Computed values

Task: estimate the PBEsol on r2SCAN geometries result for an extra Sn atom in amorphous SiO2 (Fermi level at mid-gap) (remark: not checked against measurements; a learned potential made the glass).
Answer: most stable charge state 1 e

Task: estimate the ωB97X-D3(BJ) result for the bimolecular gas-phase abstraction step CH₃ + IrH(CO)₄ → CH₄ + Ir(CO)₄.
Answer: entropy of activation at 298 K and 1 bar (doublet pathway, from separated reactants) -121.1 J/(mol K) and change in zero-point energy on going from the free reactants to the doublet transition state 3.2 kJ mol⁻¹